corundum (aluminum oxide), vanadium-on-Al substitution, charge 0, spin 1, about C3 symmetry, nucleus: V with 6 O at 1.94 to 2.03 Å, part of the defect and with the most spin
functional: DD-PBE0 on HSE06 geometries
remark: not checked against measurements
eQV_zz/h (⁵¹V): -9.14 MHz